DFT results

4H-SiC, Ti_Si-Cl_C associate, 4H polytype, charge 0, spin 1/2, on the quasi-cubic site of C and the quasi-cubic site of Si, about Cs symmetry, nucleus: C with 3 Si at 1.83 to 1.84 Å and 1 Ti at 2.03 Å, 2.03 Å from the atom with the most spin, mean of 2 alike by DD-PBE0 on HSE06 geometries (remark: the ground state is unsure) -> isotropic ¹³C hyperfine coupling constant -8.03 MHz, ¹³C anisotropic hyperfine parameter b (A∥ = a + 2b) 2.46 MHz, ∫(ρ↑ − ρ↓) dV over the atom's Voronoi cell 0.027 electrons